Calculated properties

Within rev-vdW-DF2, the reaction Ru(PhEt)(chd)* → Ru(chd)* + PhEt* on Ru(10-15) (PhEt: ethylbenzene, chd: 1,3-cyclohexadiene) (remark: this method missed its lab check; the barrier may be too low, as DFT didn't follow the whole path) is found to have a transition-state energy referenced to the vapor-phase reactant of -5.40 eV.

the dissociation step *Rh(CH2CHCH2)3 → *Rh(CH2CHCH2)2 + *CH2CHCH2 on O/Rh(111) with 5.1 O atoms per nm² already on the surface (1.57 nm² surface supercell) was studied in optB88-vdW//rev-vdW-DF2 (remark: the same calculation in rev-vdW-DF2 missed its lab check on clean surfaces' barriers; any barrier to entering the layer is left out; only an estimate, as no saddle converged), where its transition-state energy referenced to the vapor-phase reactant equals -0.91 eV.

Within optB88-vdW//rev-vdW-DF2, N2H4(ads) → NH2NH(ads) + H(ads) on Ir(111) at a NH precoverage of 7.8 nm⁻² (1.03 nm² surface supercell) (remark: the same calculation in rev-vdW-DF2 missed its lab check on clean surfaces' barriers; any barrier to entering the layer is left out) is found to have a transition-state energy referenced to the vapor-phase reactant of 0.17 eV.

Within r2SCAN+rVV10//rev-vdW-DF2, MoCl5(ads) → MoCl4(ads) + Cl(ads) on tetragonal MoSi2(112) (Si termination, Si precoverage 16.9 nm⁻²) (1.24 nm² surface supercell) (remark: the same calculation in rev-vdW-DF2 missed its lab check on clean surfaces' barriers; the layer has a lower arrangement that the search missed; the surface itself rearranges; counts from the reactant's rearranged layer; the top may be too high, as its layer is in a higher form than the reactant's) is found to have a transition-state energy referenced to the vapor-phase reactant of -2.99 eV and a transition-state energy relative to that on the clean surface, both referenced to the gas phase of 0.80 eV.

Within r2SCAN+rVV10//rev-vdW-DF2, dissociation of adsorbed AlH2Cl into adsorbed AlHCl and an adsorbed H atom on Al-terminated γ-TiAl(110) (remark: the same calculation in rev-vdW-DF2 missed its lab check; the slab's lower magnetic state isn't used) is found to have a transition-state energy referenced to the vapor-phase reactant of -2.22 eV.

Within r2SCAN+rVV10//rev-vdW-DF2, the reaction Mo(CO)6* → Mo(CO)5* + CO* on Mo(110) precovered with 11.4 O per nm² (1.75 nm² cell) (remark: the same calculation in rev-vdW-DF2 missed its lab check on clean surfaces' barriers; the layer has a lower arrangement that the search missed; the layer rearranges into a higher form than its reference, and a lower one may exist) is found to have a transition-state energy referenced to the vapor-phase reactant of -1.16 eV and a transition-state energy relative to that on the clean surface, both referenced to the gas phase of 3.99 eV.

Within rev-vdW-DF2, the reaction Ni(CO)4* → Ni(CO)3* + CO* on Al/Ni-terminated NiAl(110) precovered with 5.3 CH3 per nm² (0.94 nm² surface supercell) (remark: this method missed its lab check on clean surfaces' barriers; counts from the reactant's rearranged layer; the top may be too high, as its layer is in a higher form than the reactant's; any barrier to entering the layer is left out) is found to have a transition-state energy referenced to the vapor-phase reactant of -0.29 eV.

the reaction SiH4* → SiH3* + H* on Si-terminated ZrSi2(021) (axes c < a < b) was studied in RPBE//rev-vdW-DF2 (remark: DFT didn't follow the whole path), where its transition-state energy referenced to the vapor-phase reactant equals 0.41 eV.

loss of one Cl atom from adsorbed SiCl3OH to the surface, forming SiCl2OH* and Cl*, on Si-terminated Mo3Si(110) was studied in RPBE//rev-vdW-DF2 (remark: DFT didn't follow the whole path), where its transition-state energy referenced to the vapor-phase reactant equals 0.70 eV.

the reaction Cu(acac)2* → Cu(CH3C(O)CHC(CH2)O)(acac)* + H* on Al-terminated θ-CuAl2(001) precovered with 5.5 C2H5 per nm² (1.83 nm² cell, acac: acetylacetonate) was studied in RPBE//rev-vdW-DF2 (remark: the surface itself rearranges; the layer rearranges into a higher form than its reference, and a lower one may exist), where its transition-state energy referenced to the vapor-phase reactant equals 5.00 eV.

Within RPBE//rev-vdW-DF2, the bond-breaking step that turns adsorbed AlClI2 into adsorbed AlI2 plus chlorine adatom on Al/Co-terminated CoAl(110) is found to have a transition-state energy referenced to the vapor-phase reactant of -1.02 eV.

loss of one H atom from adsorbed Si3H8 to the surface, forming SiH3SiH2SiH2* and H*, on Si-terminated CoSi2(111) was studied in RPBE//rev-vdW-DF2 (remark: the saddle is mainly another motion than the bond's breaking), where its transition-state energy referenced to the vapor-phase reactant equals 0.66 eV.